Computed values

compound, space group, case, functional, V/N [Å^3/atom]
molybdenum diphosphide (MoP2), "Cmc2_1, orthorhombic", under biaxial strain of +1.6% in the (001) plane, DFT (r2SCAN), 15
HgSrBaGe, "P4_2/mmc, tetragonal", -, SevenNet-l3i5 (machine-learned potential), 33
NbZr3O8, "Pmm2, orthorhombic", -, DFT (PBEsol), 11
Fe5PdB2, "Immm, orthorhombic", ferromagnetic order, DFT (PBEsol), 10